trigonal Se2 Te1 (space group P-3) / r2SCAN+rVV10 / bulk modulus K 22 GPa